First-principles data

With r²SCAN+rVV10, we obtain for a shorted parallel-plate capacitor made of (0001)-oriented WZ ZnO and (111)-oriented, hafnium-terminated HfN electrodes (thickness 8 cation planes, NaCl-type HfN strained to the film, monodomain) (remark: this method missed its lab check; an interface reacted; sensitive to the k-mesh; a band edge is near the Fermi level in r2SCAN+rVV10, so carriers may spill into the film; includes any change in the interface's bonding) a change in the electron barrier on polarization switching (pointing away from the electrode minus toward it) of 0.17 eV and an effective screening length of 0.009 Å.
With HSE06 on r²SCAN geometries, we obtain for an In atom (bonded to 6 O; to 5 O without the defect; 2.84 Å from the defect) at interstitial H (charge +1; as a hydroxyl; nearest metals In at 2.6 Å, In at 2.7 Å, In at 2.8 Å, Zn at 3.0 Å and In at 3.1 Å) in In-Zn-O in the amorphous phase (In:Zn at. ratio 1:1) (remark: such values missed their lab check, which had only other elements; a learned potential made the glass) a quadrupole coupling C_Q of ¹¹⁵In of -194 MHz.